First-principles data

β-Si3N4(0001) with 6.0 NH2 and 6.0 NH per nm², band of the antisymmetric N-C stretch of CH3 bonded to N (2 modes per cell) at the reacting site after the step N-H* + Hf(NMe2)4 → N-Hf(NMe2)3* + HNMe2, 1.5 nm² cell
functional: rev-vdW-DF2
remark: such values missed their lab check in r2SCAN+rVV10; the product may have lower forms
harmonic band position averaged over modes with intensities as weights: 1144 cm-1

Ta–O bond cleavage in TaO(OH)₂-OTaO(OH)₂ (a cluster model of Ta₂O₅) by F⁻ in aqueous solution, 6 additional explicit waters, etchant concentration 1 mol/L, via initial coordination of the entering group to the metal
functional: ωB97M-V/SMD//B3LYP-D4
remark: this method missed its lab check; the metal has fewer neighbors than in many solids, so may react far more easily than its film; the metal may hold too few waters; ωB97M-V's barriers on metals are below measured ones; forms with a further bridge, which can be much lower, were left out
Gibbs energy of activation at 25 °C taken as the largest increase from the reactants or any preceding minimum: 56.0 kJ/mol
lg(k/s⁻¹) per bond from Eyring theory at 25 °C and c(etchant) = 1 mol/L: 3.0

dissociation step *CH₂NH₂ → *CH₂ + *NH₂ on the (111) facet of Pt
functional: harmonic transition-state theory on optB88-vdW//rev-vdW-DF2
remark: the same calculation in rev-vdW-DF2 missed its lab check on barriers
log10 kf(200 °C) in s⁻¹: -4.3
log10 kf(300 °C) in s⁻¹: -1.0
log10 kf(400 °C) in s⁻¹: 1.4
log10(k_rev/s⁻¹) at 300 °C, per site at unit coverages: 3.6

In₂O₃(111) (bixbyite, Ia-3, fluorinated surface, 3.4 F/nm²), reaction In(OiPr)3* → In vacancy + In(OiPr)3(g) at a top In atom (originally bonded to 3 O and 3 F), 1.78 nm² surface cell
functional: HSE06-D3(BJ)//r2SCAN+rVV10
remark: not checked against measurements; a state may be metastable
ΔE_des of the etch product: 7.15 eV

N dopant on the O site at the 180° (010) domain wall in orthorhombic Pca2_1 HfO₂, with the tetragonal pattern kept and the polar layers in register, at +1% biaxial strain across the polar axis, charge -1, defect at (0.25, 0.75, 0.25) of the non-polar parent's cell, 3-fold O site, one defect per 53 Å² of wall
functional: LDA on r2SCAN+rVV10 geometries
remark: not checked against measurements; uncorrected for its images' field, which can attract the wall
Eb to the domain wall (positive if attractive): 0.096 eV
abs(E_domain 1 − E_domain 2) of the defect: 0.002 eV

a-SiOₓ, x = 1.75, with a single Rh interstitial, defect charge +1, energetically preferred site of each cell, arithmetic mean over cells
functional: DFT (r2SCAN)
remark: this method missed its lab check; the glass is a bond-switching model
NN distance around Rh: 2.16 angstrom

wurtzite AlN (space group P6₃mc), substitutional Be on the Al site paired with H in an interstitial position (Be_{Al}–Hᵢ), N↑ − N↓ equivalent to 1 μB at q = -1 and 0 μB at q = -2
functional: hybrid DFT (HSE06)
remark: one charge is never the lowest (negative U); the pair isn't bound at some charges; such barriers missed their lab check, and real ones can be far lower
classical electron-capture energy barrier from the crossing of the configuration-coordinate curves, initial charge -1: 0.16 eV
Marcus electron-capture barrier, q = -1: 0.27 eV
ΔEb for hole capture, q = -2 (classical, from potential energy curves along the configuration coordinate): 1.21 eV
Marcus barrier height for hole trapping at the defect with charge -2: 0.40 eV

aqueous cleavage of the Si-Ge bond of SiH2-Ge on an edge of a ten-atom cage cut from silicon and capped with H, as on a (100) face, with Si elsewhere (a cluster model of SiGe) by OH⁻, 3 additional explicit water molecules, 1 M etchant, direct pathway without adduct formation
functional: ωB97M-V/SMD//B3LYP-D4
remark: this method missed its lab check; the change with temperature is unreliable; ωB97M-V's barriers for Ge and SiGe are far above those from measured etch rates
Gibbs energy of activation at 80 °C taken as the largest increase from the reactants or any preceding minimum: 62.8 kJ/mol
lg(k/s⁻¹) per bond from Eyring theory at 80 °C and c(etchant) = 1 mol/L: 3.6